First-principles data

1. LiCrTiO$_{4}$ [#95], double counting: following, bands: r2scan, kelvin: 600, wavelength: 633: r²SCAN+DMFT at 600 K with no U on the anions paramagnetic-phase gap from DMFT optics 2.0 eV, DMFT reflectance at 633 nm 15 %, optical absorption coefficient α at λ = 633 nm (DMFT) 0.2 per μm, photon energy at α = 5 × 10⁴ cm⁻¹ for an insulator in DMFT 2.7 eV, solar-weighted absorptance of the 200-nm-thick insulator film from dynamical mean-field theory 17 %
2. Bi$_{2}$FeO$_{6}$ [#149], double counting: following, bands: pbesol, kelvin: 600, wavelength: 633: PBEsol+DMFT at 600 K with no U on the anions paramagnetic-phase gap from DMFT optics 0.0 eV, DMFT reflectance at 633 nm 23 %, optical absorption coefficient α at λ = 633 nm (DMFT) 17.8 per μm, DMFT optical conductivity integrated up to 0.5 eV, normalized to the band-structure value 53 %, fraction of incident solar energy absorbed by the flat metal surface in DMFT 74 %, visible light transmittance of a 10 nm metal film (DMFT) 61 %